Calculated properties

1. germanium monosulfide (GeS) (R3m), (11-20) face, 9.4 Å film: DFT-LDA (remark: doubtful: it includes the strain energy of another functional's geometry) γ_surf 0.61 J m-2
2. beryllium zinc tin arsenide BeZnSn2As4 (I-4), (100) face, 8.6 Å film: r2SCAN+SOC (remark: doubtful: it includes the strain energy of another functional's geometry) γ_surf 0.90 J m-2
3. magnesium zirconium nitride MgZr2N3 (Pnma), (001) face, 4.8 Å film: r2SCAN meta-GGA γ_surf 2.87 J m-2
4. intermetallic InSnBi (F-43m), (110) face, 7.8 Å film: DFT (PBEsol) γ_surf 0.30 J m-2